DFT results

Within r2SCAN+rVV10, a slab model of the antipolar orthorhombic Pbca Hf₀.₅Zr₀.₅O₂ (001) surface (free-standing, 8 cation layers) (indices in the a, b, c = 10.0, 5.2, 5.1 Å setting, Hf/Zr alternating plane by plane, adsorbate-free) (remark: not checked against measurements) is found to have a mean bond length of O bound to 2 cations (at the surface) of 2.00 Å, a mean Bader charge of O bound to 2 cations (at the surface) of -1.26 e, a mean bond length of O bound to 3 cations (at the surface) of 2.13 Å, a mean Bader charge of O bound to 3 cations (at the surface) of -1.32 e, a mean bond length of O bound to 4 cations (at the surface) of 2.24 Å and a mean Bader charge of O bound to 4 cations (at the surface) of -1.36 e.